{"formula": "monoclinic HfO2", "case": "defect pair of Hf-site Sr and Hf-site W", "xc": "DFT-HSE06", "remark": "shallow levels aren't counted", "min. stable charge state [e]": -3}